Simulation summary

GaPdPt$_2$Sc$_4$ in R$\bar{3}$m, No. 166 (-0.75% uniaxial strain along [0001]) was studied in r2SCAN, where its average volume per atom equals 18 Å³ per atom.
Ga4AlInN6 in Cmmm (-0.8% uniaxial strain along [001]) was studied in rev-vdW-DF2, where its energy difference ΔE with respect to the unstrained lattice equals 0.457 meV per atom and its axial stress under uniaxial loading (tensile positive) equals -1.793 GPa.
Pb3CdTe4 in R-3m (-2.4% biaxial strain in the (0001) plane) was studied in HSE06, where its average volume per atom equals 32 Å³ per atom.
ZrScFe7 in Cm was studied in r2SCAN, where its calculated energy gap equals 0.0 eV.
Within rVV10, C$_{20}$H$_{20}$S$_2$ in P$\bar{1}$, No. 2 (at 2 GPa) is found to have a softest optical mode frequency at q = 0 (negative if unstable) of 69.36 cm^-1.
Within r²SCAN+D3(BJ), AuS2Cl in C2221 (+0.5% uniaxial strain along [100]) is found to have an average volume per atom of 24 Å³ per atom.
MoReSe$_8$W$_2$ in Imm2, No. 44 (+3% biaxial strain in the (010) plane) was studied in r²SCAN+D3(BJ), where its unit cell dimension a equals 3.381 Å, its unit cell dimension b equals 25.66 Å, its c-axis length equals 5.902 Å, its ρ equals 8.312 g/cm³, its avg. NN distance r$_{NN}$ equals 2.529 Å and its distance from selenium to the closest atom in its first coordination shell equals 2.492 Å.
CsSrH3 in Pm-3m (on the lattice of CsCaH3) was studied in r2SCAN, where its calculated E$_g$^dir equals 2.960 eV.